formula  symmetry  theory  remark  result
Ba₃SnTi₂O₉  P4/mmm, tetragonal  PBE  -  mean electron effective mass 0.67 electron masses
AlNbO4  Pmn21  MACE-MPA-0 (machine-learned potential)  without LO-TO splitting  highest zone-center phonon frequency 988 cm⁻¹
MnNi  Amm2  PBEsol  -  longest distance from Mn to its first shell of neighbours 2.508 Å
ZrVSe4  P4/mmm  PBEsol  -  net magnetic moment 0.32 μB per atom